Sr₃Si₂As₄ (#15) | r²SCAN+rVV10 | electron effective mass 0.42 electron masses
LaPt2Ge (Pnma) | r2SCAN | nearest neighbours (Pt–Ge) 2.54 Å | nearest neighbours (La–Pt) 3.07 Å
Li2TiF6 (P42/mnm) | r2SCAN | elastic constant (C11) 91.6 GPa | elastic constant (C12) 53.4 GPa | elastic constant (C13) 28.7 GPa | elastic constant (C33) 110 GPa | elastic constant (C44) 31.8 GPa | elastic constant (C66) 49.1 GPa
SrMoMnP₂ (#119) | r2SCAN | formation energy -0.83 eV per atom
Na2AgInBr6 (R3) | r²SCAN+rVV10 | nearest neighbours (In–Br) 2.68 Å | nearest neighbours (Ag–Br) 2.78 Å | nearest neighbours (Na–Br) 2.88 Å
Hf2Pd9Ga (P4/mmm) | r2SCAN | electrons per atom (filled shells, Hf 5d) 2.7 | band centre from the Fermi level (filled shells, Hf 5d) -3.20 eV | electrons per atom (filled shells, Pd 4d) 9.3 | band centre from the Fermi level (filled shells, Pd 4d) -3.00 eV | electrons per atom (filled shells, Ga 4s) 1.3 | band centre from the Fermi level (filled shells, Ga 4s) -6.15 eV
ScGaSi (#63) | r2SCAN | electrons per atom (filled shells, Sc 3d) 2.0 | band centre from the Fermi level (filled shells, Sc 3d) -2.11 eV | electrons per atom (filled shells, Ga 4s) 1.2 | band centre from the Fermi level (filled shells, Ga 4s) -6.01 eV | electrons per atom (filled shells, Ga 4p) 2.1 | band centre from the Fermi level (filled shells, Ga 4p) -3.36 eV
C₃₂H₂₈N₄NiO₈ (#2) | HSE06 | calculated band gap 3.60 eV
C₁₀H₉NO₄ (#2) | r²SCAN+rVV10 | hole mass (at 21° from [110]) 1.5 m_e | hole mass (at 6° from c) 2.8 m_e | hole mass (at 15° from [1−10]) 18 m_e
RbCdScS₃ (#11) | r²SCAN+rVV10 | energy above hull 72 meV/atom | cohesive energy 4.14 eV/atom | density 3.66 g/cm³
Na₅InO₄ (#61) | HSE06 | calculated least direct gap 3.25 eV | calculated band gap with spin-orbit coupling 3.25 eV
SrMgAg (#189) | r2SCAN | absorption of a small sphere in water (400 to 700 nm) 38 μm²/μm³ | absorption of a small sphere in water (700 to 1350 nm) 4.1 μm²/μm³
CdSn₂O₂Br₂ (#12) | r²SCAN+rVV10 | electron mass (at 12° from a) 0.30 m_e | electron mass (along b) 0.42 m_e | electron mass (at 12° from the normal to the ab plane) 1.5 m_e
TaW₂ (#164) | r2SCAN | states at Fermi level with spin-orbit coupling 0.40 per eV per atom | cohesive energy with spin-orbit coupling 7.66 eV/atom
V₈Ga₃ (#12) | r2SCAN | elastic constant (C11) 232 GPa | elastic constant (C12) 119 GPa | elastic constant (C13) 86.9 GPa | elastic constant (C22) 203 GPa | elastic constant (C23) 103 GPa | elastic constant (C33) 229 GPa
Cu₂ZrGa (#225) | r2SCAN | unscreened plasma energy of free electrons 5.55 eV | lowest plasmon 14.95 eV | interband onset 0.65 eV | sunlight absorbed by an opaque piece 50 % | daylight through a 10 nm film 30 % | mean interband ε2 from 800 to 2500 nm 7.0